| Compound | Symmetry | System | Method | Remark | Electronic density of states near the Fermi level (within about 0.2 eV) [states/eV per atom] | DOS spin polarization near E_F [%] | Largest atomic spin magnetic moment [μB] |
|---|---|---|---|---|---|---|---|
| CrNbCN(112̄0) surface | No. 160 | 6.1 Å film | HSE06 hybrid DFT | doubtful: the run may have ended in a false, metastable or unconverged electronic or spin state | 0.216 | -9.55 | 2.162 |